We ran r2SCAN on monoclinic VAsP (#12) and found that its states at the Fermi level is 0.13 per eV per atom.
When tetragonal Ga₃Pt₁₂V (#123) is calculated with r2SCAN, the states at the Fermi level is 0.66 per eV per atom.
When rhombohedral La₈SiP₃Cl₄ (#166) is calculated with r2SCAN+rVV10, the states at the Fermi level is 0.50 per eV per atom.
When tetragonal dizirconium carbide (Zr₂C) (#136) is calculated with r2SCAN, the states at the Fermi level is 0.65 per eV per atom.
We ran r2SCAN on trigonal Sn₂Cu₂ScY (#156) and found that its states at the Fermi level is 0.14 per eV per atom.
When orthorhombic Au₃CuLa (#63) is calculated with r2SCAN, the states at the Fermi level is 0.38 per eV per atom.
We ran r2SCAN on tetragonal NbPtMgO₆ (#102) and found that its states at the Fermi level is 0.27 per eV per atom.
We ran r2SCAN on orthorhombic Pd₄Hf₂ScSi₄ (#71) and found that its states at the Fermi level is 0.46 per eV per atom.